amorphous In-Ga-Zn oxide (In:Ga:Zn = 1:3:6), O atom (bonded to 1 In and 2 Zn; to 1 In and 3 Zn without the defect; 2.73 Å from the defect) at an O vacancy (charge +2; the missing O was bonded to 1 Ga and 3 Zn; nearest metals Zn at 2.2 Å, Ga at 2.3 Å, Zn at 2.5 Å, Zn at 2.6 Å and Ga at 3.1 Å)
functional: r²SCAN
remark: not checked against measurements; a learned potential made the glass; includes a lasting rearrangement of the glass; without the cell's charged background, about 0.2 eV higher per unit of positive charge; with the core hole its sign may differ
initial-state O 1s binding-energy shift (relative to its element's mean in the defect-free film): -0.42 eV
initial-state O 1s binding-energy shift (relative to the same atom without the defect): 0.16 eV

C substituting for Si at the coincidence interface of Pnma NiSi(010) with two sheets of graphene, substituting for Si 2.4 Å from the interface plane, one solute atom per 1.13 nm², matched at 4:21 surface cells, rotated by 12.6°, graphene strained by 2.4% and 1%
functional: r2SCAN+rVV10
remark: not checked against measurements; an idealized interface, with no sites tried inside the graphene; a lower, rearranged form isn't counted; the solute relaxes over 1 Å off that site
segregation energy from a substitutional site in bulk NiSi (negative if bound): -1.26 eV

BAs (F-43m) with Mg on 1.56% of the B sites (5.7×10²⁰ cm⁻³), periodic array of neutral dopants, at the undoped r2SCAN lattice, no spin-orbit coupling
functional: TASK on r2SCAN geometries
remark: the same calculation in HSE06 missed its lab check
calculated change in the band gap on doping (between the host-like band edges): -0.129 eV

ML PtSe2/ML Al2Se3 vdW heterostructure (Al2Se3 in the polar α-In2Se3 phase), (1×1)/(1×1) heterostructure, polar layer lattice-matched by strain and polarized away from the PtSe2 on its six-coordinate side
functional: rev-vdW-DF2
remark: not checked against measurements
valence band offset (PtSe2's edge minus the polar layer's): 0.905 eV
valence band edge of PtSe2 relative to the vacuum below the polar layer: -3.879 eV
conduction band offset (PtSe2's edge minus the polar layer's): 0.593 eV
conduction band edge of PtSe2 relative to the vacuum below the polar layer: -2.575 eV

initially clean TiO2-ended tetragonal SrTiO3(001) slab in which 9.9 O nm⁻² have each been replaced by 2 F, removal of one surface atom as TiF4(g), surface area of 1.21 nm² per cell
functional: RPBE//r2SCAN+rVV10
remark: not checked against measurements; a rebuilt layer, which a real surface needn't reach; an upper bound; the slab may be too thin
removal energy (at the easiest site found, with any ligands taken from the surface): 1.77 eV

NiSi (nickel silicide) in Pnma, freestanding 1.11-nm-thick (001)-oriented thin film, atomic layers: 16, termination: Si on Ni (both surfaces), as-cut outer layer spacing: 0.59 Å, adsorbate: Cl (ordered, top surface), coverage: 5.9 atoms/nm², temperature: 300 K, current direction: [100]
functional: r²SCAN
remark: not checked against measurements
ballistic conductance per width: 6.53 G₀/nm
ballistic conductance per cross-sectional area: 0.454 ×10¹⁵ S/m²
ratio to the bulk's ballistic conductance per area: 0.701
ratio to the bulk's conductivity (at the same constant relaxation time): 0.418
ratio to the clean film's ballistic conductance (along the same crystal direction): 1.00

amorphous In-Ga oxide (In:Ga = 3:1), O atom (bonded to 4 In at 2.15 to 2.43 Å), defect-free, quenched sample 5
functional: HSE06 on r2SCAN geometries
remark: such values missed their lab check; a learned potential made the glass
quadrupole coupling C_Q of ¹⁷O: -3.23 MHz

hexagonal La2O3 in P-3m1, F on O's site next to a vacancy of O, charge -2, spin 3/2, on the O site with 6 La at a mean 2.73 Å and the O site with 4 La at a mean 2.39 Å, about Cs symmetry, nucleus: La with 5 O at 2.35 to 3.02 Å and 1 F at 2.91 Å, with the most spin, mean of 2 alike
functional: DD-PBE0 on HSE06 geometries
remark: the ground state is unsure
net spin on the atom (in its Voronoi cell): 0.382 electrons

bare Co(0001) surface, ordered monolayer of the sulfonic acid C10H5F17O3S (R-SO3H → RSO3* + ½ H2, R = 1H,1H,2H,2H-perfluorodecyl), coverage 3.81 molecules nm⁻², 2 per surface cell
functional: r2SCAN+rVV10 on rev-vdW-DF2 geometries
remark: not checked against measurements; uncertain by about 0.2 μB
change in the ferromagnetic slab's spin moment on coating: 0.4 μB per molecule

perovskite BaZrO3 with 1 In for Zr and 1 F for O in 8 formula units, lowest arrangement found, stress-free, space group Pm, pseudocubic axes a ≤ b ≤ c
functional: r2SCAN+rVV10
remark: not checked against measurements; its symmetry isn't settled
lattice constant a: 4.186 Å
lattice constant b: 4.197 Å
lattice constant c: 4.211 Å
volume per formula unit: 73.98 Å³
mean bond angle at the anions that join octahedra: 173.7 degrees

alpha-quartz GeO2, migration of the boron interstitial, path: the lowest for long-range travel along one line, charge +3
functional: HSE06
remark: depends on the cell's size; a rival form or path lies close; not checked against measurements
lowest principal value of the saddle's elastic dipole less the ground state's orientation average (positive if it expands the crystal): -3.6 eV
middle principal value of the saddle's elastic dipole less the ground state's orientation average (positive if it expands the crystal): 1.8 eV
highest principal value of the saddle's elastic dipole less the ground state's orientation average (positive if it expands the crystal): 6.4 eV

(100) surface of MgO, initially bare, where 11.4 O per nm² are each replaced by 2 F, recoil ejection of Mg from the surface, Mg atom 0.45 Å below the topmost atom, with 5 Mg-F bonds to the surface, 15.9 eV recoil along the outward surface normal, 1.41 nm² cell, 0 K, single trajectory
functional: r2SCAN molecular dynamics
force pulling the Mg back (at 44.31 fs): 1.80 eV/Å
force pulling the Mg back (at 53.59 fs): 1.33 eV/Å
force pulling the Mg back (at 66.15 fs): 0.75 eV/Å
force pulling the Mg back (at 80.01 fs): 0.61 eV/Å
force pulling the Mg back (at 92.56 fs): 0.51 eV/Å

S-site-doped 2H-MoS2 (P63/mmc) with an atomic ratio N/(S + N) of 1.56% (5.8×10²⁰ cm⁻³), layered crystal in bulk form, neutral dopant superlattice, r2SCAN+rVV10 cell parameters of the undoped host, SOC excluded
functional: LAK on r2SCAN+rVV10 geometries
remark: the same calculation in HSE06 missed its lab check
calculated change in the band gap (undoped host with as many holes in jellium): 0.003 eV
optical effective mass (undoped host with as many holes in jellium): 0.838 m_e
unscreened plasma energy (undoped host with as many holes in jellium): 0.974 eV

amorphous InZnO_x (In/Zn = 1/3), O atom (bonded to 2 In and 2 Zn at 1.93 to 2.55 Å), no defects, quench #7
functional: r²SCAN
remark: such values missed their lab check; a learned potential made the glass
quadrupole coupling C_Q of ¹⁷O: -2.43 MHz
field-gradient asymmetry η: 0.77

reaction Ru(dmbd)(CO)3* → Ru(CO)3* + dmbd* on Al-terminated RuAl(100) precovered with 1.9 CH3CH(CH2)CH3 per nm², 1.61 nm² cell, dmbd: 2,3-dimethylbutadiene
functional: optB88-vdW//rev-vdW-DF2
remark: the same calculation in rev-vdW-DF2 missed its lab check on clean surfaces' barriers; DFT didn't follow the whole path
activation barrier from the adsorbed reactant: 0.41 eV

α-cristobalite SiO2(101) surface with 4.9 single silanol groups/nm², reaction In-O-H* + Sn(NMe2)4 → In-O-Sn(NMe2)3* + HNMe2 (next cycle's ligand exchange; following O-H* + InMe3 → O-InMe2* + CH4 and then O-InMe2* + H2O → O-InMe(OH)* + CH4 and then O-InMe(OH)* + H2O → O-In(OH)2* + CH4; the grafted In is bonded to one O and one OH of the surface), in-plane supercell area of 1.63 nm²
functional: HSE06-D3(BJ)//r2SCAN+rVV10
remark: not checked against measurements; the starting surface has a lower form
adsorption energy before reaction (negative if bound): -2.04 eV
reaction energy (from the separated reactants to the separated products): -1.51 eV
reaction energy (from the separated reactants to the separated products, at the best site found): -1.58 eV
reaction energy (from the separated reactants to the adsorbed products, before desorption): -2.11 eV
desorption energy of the gaseous product: 0.60 eV

BAs in F-43m, uniaxial tension along [100] superimposed on a constant hydrostatic pressure of 4 GPa, other stress components relaxed, stress and strain relative to the hydrostatic state
functional: r²SCAN
remark: not checked against measurements
ideal tensile strength (first peak of the true stress): 58.1 GPa
engineering tensile strain at the peak stress: 32.5 %

alpha-Al2O3, carbon–zirconium complex (C_Al–Zr_Al), charge +2, atom: Zr with 6 O at 2.03 to 2.07 Å, part of the defect
functional: HSE06 ΔSCF on r2SCAN geometries
remark: such values missed their lab check, which had only other elements
core-level Zr 3d binding-energy shift (relative to Zr on Al's site at charge +1): -0.42 eV

the aqueous half-reaction [WO2Cl(OH)(H2O)2] + e⁻ ⇌ [WOCl(OH)3(H2O)]⁻
functional: LC-ωPBE-D3(BJ)/SMD//B3LYP-D4 with no outer waters and a literature proton hydration energy
remark: the same calculation in ωB97M-V/SMD missed its lab check; the method's mean absolute error on like measurements is 0.44 V
standard reduction potential vs SHE: -0.33 V

product complex in the WOF3 + SiH3F abstraction channel of the gas-phase WOF4 + SiH3 reaction, spin multiplicity 2
functional: ωB97X-D3(BJ)
entropy at 298 K and 1 bar relative to the separated reactants: -120.5 J/(mol K)
total Hirshfeld charge on the first reactant's atoms: -0.30 e
net spin population on the first reactant's atoms: 0.99

4H-SiC in P63mc, C on Si's site next to F on C's site, on the hexagonal site of Si and the quasi-cubic site of C, net spin 0 μB at charge +3 and 1 μB at charge +2, in a metastable form at charge +3
functional: HSE06
remark: such energies were too low in their lab check
vertical emission energy if radiative (electron capture at charge +3): 1.93 eV
vertical photoionization energy (electron release from charge +2): 2.62 eV
vertical emission energy if radiative (hole capture at charge +2): 0.52 eV
vertical photoionization energy (hole release from charge +3): 1.21 eV

TiN (titanium nitride) in Fm-3m, (335) facet, unreconstructed, vicinal to Ti-terminated (111), lowest-energy step-edge termination (PBEsol, midway chemical potentials), least-coordinated atom N with 3 neighbours, 1.3 excess N atoms per period relative to bulk and terraces
functional: LDA on rescaled PBEsol geometries
remark: not checked against measurements
work function: 4.5 eV
experiment: TiN (Fm-3m): work function 3.74 eV

near-interface N_O with added H in a-SiO2/a-InGaZnO4 (model 2), at a depth of 1.8 Å in amorphous SiO2 from interface 1
functional: HISS
remark: one site in one model; the passivant doesn't stay bonded at the defect; includes a wider rearrangement of the stack; an unsure charge correction; not checked against measurements
binding energy (positive if bound) relative to a free H atom (Fermi level at the VBM of amorphous InGaZnO4): 6.97 eV

amorphous In-Ga-Zn oxide (In:Ga:Zn = 2:1:2), Ga atom (bonded to 4 O; to 5 O without the defect; 2.10 Å from the defect) at an O vacancy (charge 0; the missing O was bonded to 2 In and 2 Ga; nearest metals In at 1.9 Å, Ga at 2.1 Å, Ga at 2.2 Å, In at 2.4 Å and Zn at 2.9 Å)
functional: r²SCAN
remark: such values missed their lab check; a learned potential made the glass; it may ionize in a larger cell
quadrupole coupling C_Q of ⁷¹Ga: 30.6 MHz
field-gradient asymmetry η: 0.59